DFT results

Within r2SCAN, Ca$_{3}$PtAl$_{3}$Sn$_{2}$ (P$\bar{6}$2m) is found to have a Pt 5d PDOS per atom integrated over occupied states of 9.1, a mean energy of the filled platinum 5d states measured from the Fermi level of -3.34 eV, an Al 3p PDOS per atom integrated over occupied states of 2.4, a mean energy of the filled aluminum 3p states measured from the Fermi level of -2.92 eV, a Sn 5s PDOS per atom integrated over occupied states of 1.5 and a mean energy of the filled tin 5s states measured from the Fermi level of -7.21 eV.
Se$_{2}$S (P1) was studied in r²SCAN+rVV10, where its Se 4p PDOS per atom integrated over occupied states equals 4.0, its mean energy of the filled selenium 4p states measured from the valence band edge equals -3.10 eV, its S 3p PDOS per atom integrated over occupied states equals 4.2 and its mean energy of the filled sulfur 3p states measured from the valence band edge equals -3.47 eV.
SrCaMg2Si2 (P-3m1) was studied in r2SCAN, where its Si 3p PDOS per atom integrated over occupied states equals 4.4 and its mean energy of the filled silicon 3p states measured from the Fermi level equals -2.07 eV.
C$_{18}$H$_{20}$Br$_{2}$N$_{4}$O$_{6}$ (P$\bar{1}$) was studied in r²SCAN+rVV10, where its N 2p PDOS per atom integrated over occupied states equals 3.7, its mean energy of the filled nitrogen 2p states measured from the valence band edge equals -4.97 eV, its Br 4p PDOS per atom integrated over occupied states equals 5.0 and its mean energy of the filled bromine 4p states measured from the valence band edge equals -2.26 eV.
Within r2SCAN, Ba$_{8}$IrPdPt$_{2}$ (Cmmm) is found to have a Ba 5p PDOS per atom integrated over occupied states of 6.0, a mean energy of the filled barium 5p states measured from the Fermi level of -13.90 eV, an Ir 5d PDOS per atom integrated over occupied states of 8.9, a mean energy of the filled iridium 5d states measured from the Fermi level of -1.57 eV, a Pd 4d PDOS per atom integrated over occupied states of 9.7 and a mean energy of the filled palladium 4d states measured from the Fermi level of -2.61 eV.
C$_{22}$H$_{34}$MnN$_{6}$O$_{12}$ (P$\bar{1}$) was studied in r²SCAN+rVV10, where its N 2p PDOS per atom integrated over occupied states equals 3.4, its mean energy of the filled nitrogen 2p states measured from the valence band edge equals -6.45 eV, its H 1s PDOS per atom integrated over occupied states equals 0.5, its mean energy of the filled hydrogen 1s states measured from the valence band edge equals -7.81 eV, its Mn 3d PDOS per atom integrated over occupied states equals 5.2 and its mean energy of the filled manganese 3d states measured from the valence band edge equals -1.92 eV.
Within r2SCAN, La$_{2}$Ni$_{4}$CuAs$_{3}$ (P$\bar{4}$m2) is found to have a Cu 3d PDOS per atom integrated over occupied states of 9.7, a mean energy of the filled copper 3d states measured from the Fermi level of -3.03 eV, an As 4s PDOS per atom integrated over occupied states of 1.5, a mean energy of the filled arsenic 4s states measured from the Fermi level of -11.71 eV, an As 4p PDOS per atom integrated over occupied states of 3.8 and a mean energy of the filled arsenic 4p states measured from the Fermi level of -4.04 eV.
C$_{17}$H$_{14}$ClCuN$_{5}$O$_{2}$ (P$\bar{1}$) was studied in r²SCAN+rVV10, where its N 2p PDOS per atom integrated over occupied states equals 3.7, its mean energy of the filled nitrogen 2p states measured from the valence band edge equals -4.90 eV, its H 1s PDOS per atom integrated over occupied states equals 0.6, its mean energy of the filled hydrogen 1s states measured from the valence band edge equals -6.20 eV, its Cl 3p PDOS per atom integrated over occupied states equals 5.6 and its mean energy of the filled chlorine 3p states measured from the valence band edge equals -2.14 eV.
Within r2SCAN, Sr$_{4}$RhCu$_{3}$ (Pmm2) is found to have a Rh 4d PDOS per atom integrated over occupied states of 9.0, a mean energy of the filled rhodium 4d states measured from the Fermi level of -1.62 eV, a Cu 3d PDOS per atom integrated over occupied states of 9.9 and a mean energy of the filled copper 3d states measured from the Fermi level of -2.92 eV.
Within r²SCAN+U, Ca$_{2}$MnHfO$_{6}$ (P2$_{1}$/c) is found to have a Mn 3d PDOS per atom integrated over occupied states of 4.8, a mean energy of the filled manganese 3d states measured from the valence band edge of -3.46 eV, a Hf 5d PDOS per atom integrated over occupied states of 1.8, a mean energy of the filled hafnium 5d states measured from the valence band edge of -2.82 eV, an O 2p PDOS per atom integrated over occupied states of 5.1 and a mean energy of the filled oxygen 2p states measured from the valence band edge of -1.81 eV.
Rh$_{2}$ZrGa (I4/mmm) was studied in r2SCAN, where its Ga 4p PDOS per atom integrated over occupied states equals 2.3 and its mean energy of the filled gallium 4p states measured from the Fermi level equals -3.62 eV.
HgZn3(CO3)4 (R32) was studied in r2SCAN, where its Hg 5d PDOS per atom integrated over occupied states equals 9.9, its mean energy of the filled mercury 5d states measured from the valence band edge equals -4.99 eV, its Zn 3d PDOS per atom integrated over occupied states equals 10, its mean energy of the filled zinc 3d states measured from the valence band edge equals -4.28 eV, its C 2p PDOS per atom integrated over occupied states equals 1.4 and its mean energy of the filled carbon 2p states measured from the valence band edge equals -6.55 eV.